Simulation summary

| crystal | space group | system | functional | result |
|---|---|---|---|---|
| Tl₂Pb₂O₃ | C2/c, no. 15 | - | r2SCAN meta-GGA | shear modulus G 11 GPa; Young's modulus (Y) 28 GPa |
| Ag₂CuSbS₄ | I-42m, no. 121 | temperature: 300 | Boltzmann equation in r²SCAN | mean relative phonon linewidth at 300 K (BTE, r2SCAN) 5.20 %; wave-like tunneling fraction of the lattice thermal conductivity at 300 K from the Boltzmann transport equation with r2SCAN 14.00 % |
| Sc2PSe | P4/mmm | - | r²SCAN, from the Fermi surface | ⟨ωp⟩ 4.85 eV |
| (101)-oriented Gd₂RhIrB₄ surface | P2₁/m, no. 11 | - | r²SCAN+rVV10 | specific surface energy 2.0 J m⁻² |
| SiPO₃N | P1, no. 1 | - | r2SCAN meta-GGA | K0 40 GPa |
| K₂FeGeO₄ | C222₁, no. 20 | - | r²SCAN+U | maximum atomic magnetic moment μ_max 3.29 μB; saturation magnetic polarisation Js 0.00 T; energy of the lowest non-ferromagnetic order relative to the ferromagnetic state -1 meV per magnetic atom |
| CaIrAl₄As₂ | R-3m, no. 166 | spin-orbit: if heavy | the Boltzmann equation for a metal (on r²SCAN's electron-phonon coupling, with PBEsol's spin-orbit correction) | intrinsic (phonon-limited) resistivity ρ at 300 K 23.46 μΩ·cm; electrical resistivity due to phonon scattering at 300 K in the direction of highest conductivity (r²SCAN plus any spin-orbit coupling correction) 15.84 μΩ·cm; ratio of worst-direction to best-direction resistivity in r2SCAN, after any SOC correction 39.07; electronic mean free path ℓ at T = 300 K from r²SCAN, with any spin–orbit coupling correction included 20.9 nm; r2SCAN Drude scattering time τ of electrons at 300 K, including any SOC correction 24.1 fs; ρ(300 K) for 8 nm × 8 nm wire (r2SCAN, SOC-corrected where applicable) 40.0 μΩ·cm |
| RbCeCuSe₃ | Cmcm, no. 63 | - | r²SCAN+rVV10 | K0 32 GPa |
| Ni₃ZnN | P6₃/mmc, no. 194 | - | r²SCAN with the coupling to phonons | Sommerfeld constant from r2SCAN with any spin-orbit coupling correction included 20.23 mJ/(mol K²) |
| LaRhO3 | Pnma | - | r2SCAN meta-GGA | net magnetic moment μ 0.0 μB per atom |
| Zr₆MnFeCo₉ZnSn₆ | P1, no. 1 | - | r2SCAN meta-GGA | formation energy -0.3 eV per atom |
| GdYH2O2 | I-42d | (110) surface | r2SCAN meta-GGA | specific surface energy 1.1 J m⁻² |